Calculated properties

(101) orthorhombic ZrMnSi surface (space group Pnma) by RPBE -> adsorption energy of N by RPBE -2.12 eV